| crystal | space group | method | unit-cell edge length a [Å] | cell length c [Å] | crystal density [g/cm^3] | mean nearest-neighbor separation [Å] | shortest N–X distance (X in the first shell) [Å] | longest center-to-vertex distance in the N coordination polyhedron [Å] |
|---|---|---|---|---|---|---|---|---|
| MoZrHf₂N₄ | P3m1 | GGA-PBEsol | 3.041 | 11.36 | 10.95 | 2.234 | 2.203 | 2.327 |